Computed values

Crystal & System & Method & Remark & Transition level above valence band of Si (0/-1) [eV] & Transition level below conduction band of Si (0/-1) [eV] & Transition level above valence band of amorphous SiO2 (0/-1) [eV] & Transition level below conduction band of amorphous SiO2 (0/-1) [eV] \\
\hline
a Si vacancy near the interface of SiO2 on Si(111) & 4.7 Å into the Si from interface 2, at a site bonded to 4 Si & HSE06 hybrid DFT & one site in one model; this method missed its lab check & 0.86 & 0.27 & 4.50 & 2.97 \\